La3MgO (Pm-3m), temperature: 1200 | PET-MAD, by classical dynamics | average coefficient of linear thermal expansion between 300 K and 1200 K from MD simulations using a universal machine-learning potential: 15.4 ×10⁻⁶ K⁻¹